bixbyite indium oxide, Zn-H pair (Zn_In–Hᵢ), In site with O coordination number 6 and average bond distance 2.19 Å, supercell moment 1 μB for charge +1, 0 μB for charge 0, metastable atomic arrangement for charge +1 by DD-r²SCAN (remark: the carrier changes its orbital on the way; the host also self-traps holes; from an extrapolated curve; such barriers missed their lab check, and real ones can be far lower) → classical thermal barrier for hole capture from the 1D configuration-coordinate model, starting charge state 0 0.02 eV
hexagonal lanthanum oxide in P3̄m1, Bi on the La site, net magnetization 1 μB (q = -1), 0 μB (q = -2) by HSE06 (remark: one charge is never the lowest (negative U); the same atoms are lower as another defect; the host also self-traps holes; such values missed their lab check) → spectral width of the emission at T = 0 K (h⁺ capture, initial q = -2) 0.42 eV
clean GaAs(110), reaction In(CH3)3(g) → In(CH3)2* + CH3* (dissociative adsorption; In(CH3)2 goes to the As atom and CH3 to the Ga atom) at two bonded surface atoms (bare Ga and bare As), 1.35 nm² cell by r²SCAN+rVV10 → In–As distance for the bond formed in the reaction, in the product 2.64 angstrom, C–Ga distance for the bond formed in the reaction, in the product 1.97 angstrom
Si-site Zn near the a-SiO₂/a-InGaZnO₄ interface, 5.3 Å from interface 1 in a-SiO₂, coordinated by 4 O by HSE06 (remark: one site in one model) → net spin magnetic moment in charge state 0 0.00 μ_B, d_min of the Zn atom (bond to O, q = 0) 1.743 angstrom, q_IAO(Zn), charge state 0 1.48 e